DFT results

| compound | system | functional | remark | result |
|---|---|---|---|---|
| a-HfO2 (6.7 OH/nm²) | reaction O-H* + GaMe3 → O-GaMe2* + CH4 (GaMe3 = trimethylgallium) at a full inhibitor layer of butanethiol (bound by BuSH + OH* → C4H9S* + H2O; 3.3 per nm²), 1.19 nm² surface unit cell, gas-phase pressure of 10 Pa | transition-state theory on r2SCAN+rVV10 | not checked against measurements; one patch of a glass that a learned potential made; with estimated vibrations | log10 of the net rate per site in s⁻¹ at 150 °C, ignoring competing reactions -3.7; log10 of the net rate per site in s⁻¹ at 250 °C, ignoring competing reactions -3.5; log10 of the net rate per site in s⁻¹ at 350 °C, ignoring competing reactions -3.4 |
| a-SiO2 (4.1 OH/nm²) | reaction O-H* + Ir(MeCp)(chd) → O-Ir(MeCp)(chd·H)* (Ir(MeCp)(chd) = (1,3-cyclohexadiene)(methylcyclopentadienyl)iridium), 1.45 nm² surface unit cell, gas-phase pressure of 10 Pa | transition-state theory on rev-vdW-DF2//r2SCAN+rVV10 | this method missed its lab check on sticking probabilities; one patch of a glass that a learned potential made; the product can fall back, so it assumes a further step that takes 1 s; the saddle may be that of another motion; the slab has a lower form; with estimated vibrations | log10 of the net rate per site in s⁻¹ at 150 °C, ignoring competing reactions -5.3; log10 of the net rate per site in s⁻¹ at 250 °C, ignoring competing reactions -7.2; log10 of the net rate per site in s⁻¹ at 350 °C, ignoring competing reactions -8.5; log10 of the net rate per site in s⁻¹ at 450 °C, ignoring competing reactions -9.4 |
| amorphous MoO3 slab with a surface OH density of 4.1 per nm², modeling the native oxide on molybdenum | reaction Ru(tmm)(CO)3 → Ru(tmm)(CO)2* + CO (Ru(tmm)(CO)3 = tricarbonyl(trimethylenemethane)ruthenium) at a full inhibitor layer of acetic acid (bound by AcOH + OH* → C2H3O2* + H2O; 4.1 per nm²), less one molecule per cell,, 1.46 nm² surface unit cell, gas-phase pressure of 10 Pa | transition-state theory on HSE06-D3(BJ)//r2SCAN+rVV10 | not checked against measurements; a structure isn't fully relaxed; from a constrained structure, not a true saddle; one patch of a glass that a learned potential made; the reference layer relaxed to a lower form; the separated products may be too high; with estimated vibrations | log10 of the net rate per site in s⁻¹ at 250 °C, ignoring competing reactions -12.1; log10 of the net rate per site in s⁻¹ at 350 °C, ignoring competing reactions -10.1 |
| Ru(0001) (clean surface) | reaction HfCp(NMe2)3 → C11H22HfN3* + H* (by C-H scission; HfCp(NMe2)3 = (cyclopentadienyl)tris(dimethylamido)hafnium) at a full inhibitor layer of benzenethiol (bound by PhSH → C6H5S* + ½ H2; 1.9 per nm²), 1.57 nm² surface unit cell, gas-phase pressure of 10 Pa | transition-state theory on optB88-vdW//r2SCAN+rVV10 | not checked against measurements; assumes that the H is carried off; the inhibitors move aside, over an unknown barrier; with estimated vibrations | log10 of the net rate per site in s⁻¹ at 150 °C, ignoring competing reactions -8.4; log10 of the net rate per site in s⁻¹ at 250 °C, ignoring competing reactions -8.1; log10 of the net rate per site in s⁻¹ at 350 °C, ignoring competing reactions -7.9 |
| W(110) (clean surface) | reaction [C6H5N]H* + SiH3(NiPr2) → [C6H5N]SiH3* + HNiPr2 (SiH3(NiPr2) = (diisopropylamino)silane) at a full inhibitor layer of aniline (bound by aniline → C6H6N* + ½ H2; 2.7 per nm²), 1.48 nm² surface unit cell, gas-phase pressure of 10 Pa | transition-state theory on optB88-vdW//r2SCAN+rVV10 | not checked against measurements; an unconfirmed saddle; other bonds change too; the true top may be higher; with estimated vibrations | log10 of the net rate per site in s⁻¹ at 150 °C, ignoring competing reactions 4.2; log10 of the net rate per site in s⁻¹ at 250 °C, ignoring competing reactions 4.3; log10 of the net rate per site in s⁻¹ at 350 °C, ignoring competing reactions 4.2 |
| bare TiN(100) | reaction [C4H9S]* + NiCp2 → C5H5* + [C4H9S]Ni(C5H5) (NiCp2 = bis(cyclopentadienyl)nickel) at a full inhibitor layer of butanethiol (bound by BuSH → C4H9S* + ½ H2; 5.6 per nm²), 1.78 nm² cell, gas at 10 Pa | transition-state theory on optB88-vdW//r2SCAN+rVV10 | not checked against measurements; from a constrained structure, not a true saddle; the final products' energy is unknown; the reference layer relaxed to a lower form; with estimated vibrations | log10 of the net rate per site in s⁻¹ at 150 °C, ignoring competing reactions -58.7; log10 of the net rate per site in s⁻¹ at 250 °C, ignoring competing reactions -47.4; log10 of the net rate per site in s⁻¹ at 350 °C, ignoring competing reactions -39.8 |
| hydroxylated monoclinic ZrO2(-111), with 4.5 bridging OH per nm², carrying the product of O-H* + Mo(NtBu)2(NMe2)2 → O-Mo(NtBu)2(NMe2)* + HNMe2 | reaction Mo(NtBu)2(NMe2)* + H2 → MoH(NtBu)(NHtBu)(NMe2)*, 1.33 nm² cell, gas at 10 Pa | transition-state theory on rev-vdW-DF2//r2SCAN+rVV10 | not checked against measurements; the product can fall back, so it assumes a further step that takes 1 s; with estimated vibrations | log10 of the net rate per site in s⁻¹ at 150 °C, ignoring competing reactions -17.5; log10 of the net rate per site in s⁻¹ at 250 °C, ignoring competing reactions -15.6; log10 of the net rate per site in s⁻¹ at 350 °C, ignoring competing reactions -15.0; log10 of the net rate per site in s⁻¹ at 450 °C, ignoring competing reactions -14.6 |
| bare cubic-phase TaN(100) with a distortion | reaction Ru(EtCp)(dmpd) → C14H19Ru* + H* (by C-H scission, on the surface's metal atoms; Ru(EtCp)(dmpd) = (2,4-dimethylpentadienyl)(ethylcyclopentadienyl)ruthenium), 1.54 nm² surface unit cell, gas-phase pressure of 10 Pa | transition-state theory on optB88-vdW//r2SCAN+rVV10 | r2SCAN+rVV10 missed its lab check on sticking probabilities; a higher saddle may lie on the way; a structure isn't fully relaxed; assumes that the H is carried off; crowded by its periodic images; its electronic state is in doubt; other bonds change too; the adsorbed molecule has a nearly broken bond; the ideal slab's distortion is peculiar to this cell | log10 of the net rate per site in s⁻¹ at 150 °C, ignoring competing reactions -4.0; log10 of the net rate per site in s⁻¹ at 250 °C, ignoring competing reactions -0.5; log10 of the net rate per site in s⁻¹ at 350 °C, ignoring competing reactions 1.9; log10 of the net rate per site in s⁻¹ at 450 °C, ignoring competing reactions 3.5 |
| a-Al2O3 (7.2 OH/nm²) | reaction [C6H6N]* + WOCl4 → Cl* + [C6H6N]WOCl3 at a full inhibitor layer of aniline (bound by aniline + OH* → C6H6N* + H2O; 4.5 per nm²), 1.11 nm² surface unit cell, gas-phase pressure of 10 Pa | transition-state theory on HSE06-D3(BJ)//r2SCAN+rVV10 | not checked against measurements; from a constrained structure, not a true saddle; its electronic state is in doubt; one patch of a glass that a learned potential made; the constraint may raise the top; the slab has a lower form; with estimated vibrations | log10 of the net rate per site in s⁻¹ at 250 °C, ignoring competing reactions -14.7; log10 of the net rate per site in s⁻¹ at 400 °C, ignoring competing reactions -11.5; log10 of the net rate per site in s⁻¹ at 550 °C, ignoring competing reactions -9.4 |
| (0001) surface of wurtzite CoO bearing 5.7 bridging OH groups per square nanometre, representing cobalt native oxide | reaction O-H* + Mo(C6H6)2 → O-Mo(C6H6)(C6H6·H)*, 1.40 nm² surface unit cell, gas-phase pressure of 10 Pa | transition-state theory on rev-vdW-DF2//r2SCAN+rVV10 | this method missed its lab check on sticking probabilities; a lower path may exist; a structure isn't fully relaxed; the product can fall back, so it assumes a further step that takes 1 s; this method nearly closes the oxide's gap; with estimated vibrations | log10 of the net rate per site in s⁻¹ at 150 °C, ignoring competing reactions -12.1; log10 of the net rate per site in s⁻¹ at 250 °C, ignoring competing reactions -12.2; log10 of the net rate per site in s⁻¹ at 350 °C, ignoring competing reactions -12.3; log10 of the net rate per site in s⁻¹ at 450 °C, ignoring competing reactions -12.4 |
| amorphous WO3 with 4.1 OH per nm² (a model of tungsten's native oxide) | reaction Si(nPr)(OMe)3 → Si(nPr)(OMe)2* + OMe* (Si(nPr)(OMe)3 = trimethoxy(propyl)silane), 1.46 nm² cell, gas at 10 Pa | transition-state theory on r2SCAN+rVV10 | this method missed its lab check on sticking probabilities; a higher saddle may lie on the way; an unconfirmed saddle; from a constrained structure, not a true saddle; one patch of a glass that a learned potential made; the product can fall back, so it assumes a further step that takes 1 s; with estimated vibrations | log10 of the net rate per site in s⁻¹ at 150 °C, ignoring competing reactions -3.6; log10 of the net rate per site in s⁻¹ at 250 °C, ignoring competing reactions -6.4; log10 of the net rate per site in s⁻¹ at 350 °C, ignoring competing reactions -8.3; log10 of the net rate per site in s⁻¹ at 450 °C, ignoring competing reactions -9.7 |
| Cu(111) (clean surface) | reaction Ir(MeCp)(chd) → Ir(chd)* + MeCp* (Ir(MeCp)(chd) = (1,3-cyclohexadiene)(methylcyclopentadienyl)iridium), 0.88 nm² surface unit cell, gas-phase pressure of 10 Pa | transition-state theory on rev-vdW-DF2//r2SCAN+rVV10 | this method missed its lab check on sticking probabilities; the product can fall back, so it assumes a further step that takes 1 s | log10 of the net rate per site in s⁻¹ at 150 °C, ignoring competing reactions -3.9; log10 of the net rate per site in s⁻¹ at 250 °C, ignoring competing reactions -4.2; log10 of the net rate per site in s⁻¹ at 350 °C, ignoring competing reactions -5.6; log10 of the net rate per site in s⁻¹ at 450 °C, ignoring competing reactions -6.6 |
| Pt(111) (clean surface) | reaction Hf(NMe2)4 → C8H23HfN4* + H* (by C-H scission; Hf(NMe2)4 = tetrakis(dimethylamido)hafnium) at a full inhibitor layer of butanal (bound by butanal → C4H7O* + ½ H2; 5.4 per nm²), 1.67 nm² surface unit cell, gas-phase pressure of 10 Pa | transition-state theory on r2SCAN+rVV10 | not checked against measurements; a product has no bond to the surface, and might desorb; an unconfirmed saddle; assumes that the H is carried off; the inhibitors move aside, over an unknown barrier; the reference layer relaxed to a lower form; with estimated vibrations | log10 of the net rate per site in s⁻¹ at 150 °C, ignoring competing reactions -16.4; log10 of the net rate per site in s⁻¹ at 250 °C, ignoring competing reactions -14.4; log10 of the net rate per site in s⁻¹ at 350 °C, ignoring competing reactions -13.1 |
| bare (001) face of TiSi2 in the C54 structure (Strukturbericht notation) | reaction C2H5O* + H2 → EtOH + H* at a full inhibitor layer of ethanol (bound by EtOH → C2H5O* + H*; 5.1 per nm²), 1.57 nm² surface unit cell, gas-phase pressure of 10 Pa | transition-state theory on r2SCAN+rVV10 | this method missed its lab check on layers' densities and losses; other bonds change too; the loss may only thin the layer; the reference surface relaxed to a lower form; the slab has a lower form; the surface rearranged as it relaxed | log10 of the net rate per site in s⁻¹ at 150 °C, ignoring competing reactions -11.9; log10 of the net rate per site in s⁻¹ at 250 °C, ignoring competing reactions -8.3; log10 of the net rate per site in s⁻¹ at 350 °C, ignoring competing reactions -6.0; log10 of the net rate per site in s⁻¹ at 450 °C, ignoring competing reactions -4.3 |
| OH-terminated 4H-SiC(0001) (one OH per surface Si atom) | reaction Mo(PhEt)2 → Mo(PhEt)* + PhEt (Mo(PhEt)2 = bis(ethylbenzene)molybdenum), 0.98 nm² surface unit cell, gas-phase pressure of 10 Pa | transition-state theory on optB88-vdW//r2SCAN+rVV10 | r2SCAN+rVV10 missed its lab check on sticking probabilities; a lower path may exist; an electron probably moves on adsorption; crowded by its periodic images; on the hexagonally stacked one of this polytype's two terraces; the path was followed in a higher electronic state; the saddle covers only part of the step; the saddle may be that of another motion | log10 of the net rate per site in s⁻¹ at 150 °C, ignoring competing reactions -14.7; log10 of the net rate per site in s⁻¹ at 250 °C, ignoring competing reactions -12.0; log10 of the net rate per site in s⁻¹ at 350 °C, ignoring competing reactions -10.2; log10 of the net rate per site in s⁻¹ at 450 °C, ignoring competing reactions -8.9 |